Simulation summary

According to DFT (LDA), ZrO2:Be (Pca2₁, 3.12% cation-site substitution, 1.56% of O sites vacant for charge balance) (biaxially strained (0%) (001) film, one Zr31BeO63 special quasi-random supercell, monodomain state, direction 1 the long axis and direction 3 the polar axis, with P measured from fluorite) (remark: not checked against measurements) has an elastic stiffness C44 of 79 GPa, an elastic stiffness C55 of 78 GPa and an elastic stiffness C66 of 114 GPa.

According to DFT (PBEsol), Hf0.5Zr0.5O2:Gd (Pca2₁, 12.5% cation-site substitution, 3.12% of O sites vacant for charge balance) (biaxially strained (-2%) (111) film, one Hf14Zr14Gd4O62 special quasi-random supercell, monodomain state, direction 1 the long axis and direction 3 the polar axis, with P measured from fluorite) (remark: not checked against measurements) has an elastic stiffness C44 of 72 GPa, an elastic stiffness C55 of 71 GPa and an elastic stiffness C66 of 98 GPa.

At the DFT (LDA) level, polar Pca2₁ ZrO2 with cation-site V and anion-site N fractions of 12.5% and 6.25% respectively (at zero stress, single quasirandom Zr28V4O60N4 supercell without domain walls, tensor axes: 1 long axis, 3 along P (P = 0 in fluorite)) (remark: not checked against measurements; a more distorted form of the stress-free polar phase is lower) shows an elastic stiffness C44 of 70 GPa, an elastic stiffness C55 of 35 GPa and an elastic stiffness C66 of 89 GPa.

At the hybrid DFT (HSE06) level, cation-codoped polar orthorhombic Hf0.5Zr0.5O2 containing Y (6.25% of cation sites) and Ta (6.25% of cation sites) (at zero stress, single quasirandom Hf14Zr14Y2Ta2O64 supercell without domain walls, tensor axes: 1 long axis, 3 along P (P = 0 in fluorite)) (remark: not checked against measurements) shows an elastic stiffness C44 of 92 GPa, an elastic stiffness C55 of 84 GPa and an elastic stiffness C66 of 125 GPa.

According to r2SCAN+rVV10, polar orthorhombic (Pca21) ZrO2 with Al on 3.12% of the cation sites, Ga on 3.12% of the cation sites and compensating vacancies on 1.56% of the O sites (stress-free, one quasi-random Zr30AlGaO63 cell, single domain, axis 1 the long one and 3 along the polarization as counted from fluorite) (remark: not checked against measurements) has an elastic stiffness C44 of 67 GPa, an elastic stiffness C55 of 54 GPa and an elastic stiffness C66 of 93 GPa.

According to hybrid DFT (HSE06), Ce-doped o-ZrO2 (Pca2₁) at 6.25% of the cation sites, with the dopants layered in successive adjacent cation planes perpendicular to b (0 GPa, relaxed Zr30Ce2O64 supercell, single domain, 1-axis on the long axis, 3-axis on the polarization vector as defined from cubic fluorite) (remark: not checked against measurements) has an elastic stiffness C44 of 87 GPa, an elastic stiffness C55 of 78 GPa and an elastic stiffness C66 of 115 GPa.

At the DFT (r2SCAN) level, polar orthorhombic (Pca21) Hf0.5Zr0.5O2 with Ce on 6.25% of the cation sites (biaxially strained (-1%) (001) film, one Hf15Zr15Ce2O64 special quasi-random supercell, monodomain state, direction 1 the long axis and direction 3 the polar axis, with P measured from fluorite) (remark: not checked against measurements) shows an elastic stiffness C44 of 90 GPa, an elastic stiffness C55 of 89 GPa and an elastic stiffness C66 of 131 GPa.

At the hybrid DFT (HSE06) level, polar Pca2₁ ZrO2 with cation-site La and anion-site F fractions of 3.12% and 1.56% respectively (at zero stress, single quasirandom Zr31LaO63F supercell without domain walls, tensor axes: 1 long axis, 3 along P (P = 0 in fluorite)) (remark: not checked against measurements) shows an elastic stiffness C44 of 87 GPa, an elastic stiffness C55 of 77 GPa and an elastic stiffness C66 of 115 GPa.

At the DFT (LDA) level, polar orthorhombic (Pca21) Hf0.5Zr0.5O2 with Tm on 18.8% of the cation sites and compensating vacancies on 4.69% of the O sites (stress-free, one quasi-random Hf13Zr13Tm6O61 cell, single domain, axis 1 the long one and 3 along the polarization as counted from fluorite) (remark: not checked against measurements; the polar phase is strongly distorted) shows an elastic stiffness C44 of 68 GPa, an elastic stiffness C55 of 59 GPa and an elastic stiffness C66 of 87 GPa.

At the DFT (r2SCAN) level, polar orthorhombic (Pca21) Hf0.5Zr0.5O2 with Mg on 3.12% of the cation sites and compensating vacancies on 1.56% of the O sites ((111) film at -2% biaxial strain, one quasi-random Zr16Hf15MgO63 cell, single domain, axis 1 the long one and 3 along the polarization as counted from fluorite) (remark: not checked against measurements) shows an elastic stiffness C44 of 87 GPa, an elastic stiffness C55 of 87 GPa and an elastic stiffness C66 of 124 GPa.

According to r2SCAN+rVV10, polar o-phase (Pca21) HfO2 containing uncompensated O vacancies at a site concentration of 1.56% (single-domain (111)-oriented film, 0% biaxial strain, Hf32O63 supercell, axis 1 along the long axis, axis 3 along the polarization referenced to fluorite) (remark: not checked against measurements) has an elastic stiffness C44 of 99 GPa, an elastic stiffness C55 of 100 GPa and an elastic stiffness C66 of 142 GPa.

At the DFT (r2SCAN) level, polar orthorhombic (space group No. 29) Hf0.5Zr0.5O2 with Ge on 6.25% of cation sites and uncompensated V_O on 3.12% of the O sublattice (at zero stress, single quasirandom Hf15Zr15Ge2O62 supercell without domain walls, tensor axes: 1 long axis, 3 along P (P = 0 in fluorite)) (remark: not checked against measurements) shows an elastic stiffness C44 of 83 GPa, an elastic stiffness C55 of 75 GPa and an elastic stiffness C66 of 102 GPa.

According to hybrid DFT (HSE06), polar orthorhombic (Pca21) Hf0.5Zr0.5O2 with Ti on 9.38% of the cation sites (at zero stress, single quasirandom Zr15Hf14Ti3O64 supercell without domain walls, tensor axes: 1 long axis, 3 along P (P = 0 in fluorite)) (remark: not checked against measurements) has an elastic stiffness C44 of 87 GPa, an elastic stiffness C55 of 64 GPa and an elastic stiffness C66 of 112 GPa.

At the DFT (r2SCAN) level, cation-codoped polar orthorhombic ZrO2 containing In (3.12% of cation sites) and Nb (3.12% of cation sites) (at zero stress, single quasirandom Zr30InNbO64 supercell without domain walls, tensor axes: 1 long axis, 3 along P (P = 0 in fluorite)) (remark: not checked against measurements) shows an elastic stiffness C44 of 84 GPa, an elastic stiffness C55 of 81 GPa and an elastic stiffness C66 of 118 GPa.

According to DFT (PBEsol), polar orthorhombic (Pca21) Hf0.5Zr0.5O2 with Ce on 9.38% of the cation sites (at zero stress, single quasirandom Zr15Hf14Ce3O64 supercell without domain walls, tensor axes: 1 long axis, 3 along P (P = 0 in fluorite)) (remark: not checked against measurements) has an elastic stiffness C44 of 81 GPa, an elastic stiffness C55 of 80 GPa and an elastic stiffness C66 of 115 GPa.

According to DFT (r2SCAN), polar orthorhombic (Pca21) ZrO2 with Ga on 6.25% of the cation sites and Nb on 6.25% of the cation sites (stress-free, one quasi-random Zr28Ga2Nb2O64 cell, single domain, axis 1 the long one and 3 along the polarization as counted from fluorite) (remark: not checked against measurements) has an elastic stiffness C44 of 77 GPa, an elastic stiffness C55 of 66 GPa and an elastic stiffness C66 of 103 GPa.

At the r2SCAN+rVV10 level, polar orthorhombic (Pca21) HfO2 with Sr on 3.12% of the cation sites and compensating vacancies on 1.56% of the O sites ((111) film at +1% biaxial strain, one quasi-random Hf31SrO63 cell, single domain, axis 1 the long one and 3 along the polarization as counted from fluorite) (remark: not checked against measurements) shows an elastic stiffness C44 of 91 GPa, an elastic stiffness C55 of 83 GPa and an elastic stiffness C66 of 120 GPa.

According to DFT (LDA), polar orthorhombic (Pca21) ZrO2 with Ti on 9.38% of the cation sites (at zero stress, single quasirandom Zr29Ti3O64 supercell without domain walls, tensor axes: 1 long axis, 3 along P (P = 0 in fluorite)) (remark: not checked against measurements) has an elastic stiffness C44 of 81 GPa, an elastic stiffness C55 of 82 GPa and an elastic stiffness C66 of 124 GPa.

According to hybrid DFT (HSE06), polar orthorhombic (Pca21) HfO2 with Fe on 12.5% of the cation sites and compensating vacancies on 3.12% of the O sites (stress-free, one quasi-random Hf28Fe4O62 cell, single domain, axis 1 the long one and 3 along the polarization as counted from fluorite) (remark: not checked against measurements) has an elastic stiffness C44 of 79 GPa, an elastic stiffness C55 of 56 GPa and an elastic stiffness C66 of 91 GPa.

According to DFT (LDA), HfO2:Al (Pca2₁, 6.25% cation-site substitution, 1.56% of O sites vacant for charge balance) (biaxially strained (-3%) (001) film, one Hf30Al2O63 special quasi-random supercell, monodomain state, direction 1 the long axis and direction 3 the polar axis, with P measured from fluorite) (remark: not checked against measurements) has an elastic stiffness C44 of 81 GPa, an elastic stiffness C55 of 88 GPa and an elastic stiffness C66 of 140 GPa.

At the DFT (r2SCAN) level, ZrO2:Gd (Pca2₁, 12.5% cation-site substitution, 3.12% of O sites vacant for charge balance) (biaxially strained (+2%) (111) film, one Zr28Gd4O62 special quasi-random supercell, monodomain state, direction 1 the long axis and direction 3 the polar axis, with P measured from fluorite) (remark: not checked against measurements; the polar phase is strongly distorted; a more distorted form of the stress-free polar phase is lower) shows an elastic stiffness C44 of 54 GPa, an elastic stiffness C55 of 23 GPa and an elastic stiffness C66 of 66 GPa.

According to DFT (r2SCAN), charge-compensated Al/Ge co-doped polar orthorhombic ZrO2 (Pca2_1) with Al on 6.25% and Ge on 3.12% of cation sites and vacancies on 1.56% of O sites (at zero stress, single quasirandom Zr29Al2GeO63 supercell without domain walls, tensor axes: 1 long axis, 3 along P (P = 0 in fluorite)) (remark: not checked against measurements; the polar phase is strongly distorted) has an elastic stiffness C44 of 69 GPa, an elastic stiffness C55 of 39 GPa and an elastic stiffness C66 of 74 GPa.

At the r2SCAN+rVV10 level, Hf0.5Zr0.5O2:Be (Pca2₁, 3.12% cation-site substitution, 1.56% of O sites vacant for charge balance) (at zero stress, single quasirandom Zr16Hf15BeO63 supercell without domain walls, tensor axes: 1 long axis, 3 along P (P = 0 in fluorite)) (remark: not checked against measurements) shows an elastic stiffness C44 of 86 GPa, an elastic stiffness C55 of 81 GPa and an elastic stiffness C66 of 117 GPa.

At the DFT (PBEsol) level, polar orthorhombic (Pca21) ZrO2 with Ba on 3.12% of the cation sites and compensating vacancies on 1.56% of the O sites ((001) film at 0% biaxial strain, one quasi-random Zr31BaO63 cell, single domain, axis 1 the long one and 3 along the polarization as counted from fluorite) (remark: not checked against measurements) shows an elastic stiffness C44 of 79 GPa, an elastic stiffness C55 of 78 GPa and an elastic stiffness C66 of 107 GPa.